TiAl2 (I4_1/amd) was studied in optB88-vdW, where its density of states within about 0.4 eV of the Fermi energy equals 0.454 states/eV per atom.

The (110) surface plane of chalcopyrite BeGeAs2 (11.4 Å thick) was studied in HSE06, where its γ_surf equals 0.92 J m⁻².

MnRu5Al10 (I4mm) was studied in PET-OMat-S (machine-learned potential), where its VRH shear modulus G equals 91.21 GPa, its VRH Young's modulus equals 230.5 GPa, its maximum phonon frequency at Γ (simulation cell) equals 420.2 1/cm, its energy of mixing ΔE_mix (reference states: Mn3Al5 and Ru3Al5, both in space group P4/mmm) equals 6.813 meV atom⁻¹, its νH equals 0.264 and its vL (polycrystal) equals 6.764 km/s.

Within r2SCAN, V4AgAuS8 (Cm) is found to have a ΔEf of -0.89 eV atom⁻¹.

Within SevenNet-0 (machine-learned potential), I on the Se site (next to 1 Ba, 3 Sn and 2 Sr) in BaSrSn2Se4 (P2/m) (1 out of 16) is found to have a ΔE_sub of -0.53 eV.

The neutral Sn vacancy (site 3 of 6) in Sn6GeSi5 (P3m1) (36 atoms per supercell) was studied in PBEsol (remark: doubtful), where its total spin magnetic moment of the cell equals 0.189 μ_B and its maximum site-projected spin moment equals 0.019 μ_B.

Within OFR2, Sr4Ti2MoRuO12 (I4/mmm) is found to have a me* of 0.74 m_0.

Within r2SCAN, MgLa12In3 (P4/mmm) is found to have a density of states within about 0.4 eV of the Fermi energy of 1.234 states/eV per atom.

Within PBEsol, Ca4Cu3NiSi8 (C2/m) is found to have a ΔEf of -0.40 eV atom⁻¹.

The (10-10) surface plane of Mg3Y3Rh2Zn (P-62m) (12.8 Å thick) was studied in WC, where its work function Φ equals 2.42 eV.

Within LDA, Cl on the Br site in NaBrF2 (P6_3/mmc) (1 out of 8) is found to have a ΔE_sub of 0.38 eV.

Within HISS, TaIrCo (P6_3/mmc) is found to have a bulk modulus K of 333 GPa.